Computed values

When the Σ7 (321)[-111] symmetric tilt grain boundary in fcc Rh is calculated with PBEsol + Landauer transport (remark: the same calculation in r2SCAN missed its lab check), the specific resistance is 0.508 fΩ m², the mean electron reflection probability is 53.8 % and the Landauer conductance per area is 1.060 ×10¹⁵ S/m². When the Σ25 (430)[001] symmetric tilt grain boundary in fcc Ag is calculated with LAK + Landauer transport (remark: the same calculation in r2SCAN missed its lab check), the specific resistance is 0.0862 fΩ m², the mean electron reflection probability is 7.22 % and the Landauer conductance per area is 0.8376 ×10¹⁵ S/m². When the FCC Cu (111) / C11b MoSi2 (110) heterostructure (bottom-up layer order, 3:1 surface-cell ratio, up to 1.7% applied strain, close-packed rows parallel) is calculated with r²SCAN + Landauer transport (remark: this method missed its lab check on sharp joins of pure metals; an idealized interface; sensitive to the cell, as the crystal has few channels), the specific resistance is 14.8 fΩ m², the mean electron reflection probability (incident from the lower Cu) is 95.4 %, the mean electron reflection probability (incident from the upper MoSi2) is 55.3 % and the Landauer conductance per area is 0.05090 ×10¹⁵ S/m². We ran r²SCAN + Landauer transport on 3.2 O atoms per nm² between two Os2Al3-type Ru2Al3(110) crystals (bottom layer named first, in-plane close-packed directions parallel) (remark: this method missed its lab check on sharp joins of pure metals; an idealized interface) and found that its specific resistance is 1.06 fΩ m², its mean electron reflection probability is 35.4 % and its Landauer conductance per area is 0.3321 ×10¹⁵ S/m².